Calculated properties

RPA, on RPBE's structures predicts that the L1₁-ordered PtCu (01-12) surface (sites: 1) has an oxygen adsorption energy in the random phase approximation of 0.80 eV.
RPA, on RPBE's structures gives the Sc2TiN3 (111) surface (C2/m) (sites: 1) an oxygen adsorption energy in the random phase approximation of -1.85 eV.
RPA, on RPBE's structures predicts that the La2Rh3Ge (11-23) surface (R-3m) (sites: 1) has an oxygen adsorption energy in the random phase approximation of -2.20 eV.
RPA, on RPBE's structures predicts that the ullmannite-type PdSbS (100) surface (P2_13) (sites: 1) has an oxygen adsorption energy in the random phase approximation of 1.63 eV, a RPA adsorption energy of CO of -0.13 eV and an adsorption energy difference (O minus CO) in the random phase approximation of 1.76 eV.
RPA, on RPBE's structures predicts that the NbRh4In3 (110) surface (Im-3m) (sites: 1) has an oxygen adsorption energy in the random phase approximation of -1.18 eV, a RPA adsorption energy of OH of -1.18 eV and an adsorption energy difference (O minus OH) in the random phase approximation of 0.00 eV.